DFT results

[DFT-r2SCAN] ZnCsI3 [C2/m, no. 12]: volume = 45.1 Å³/atom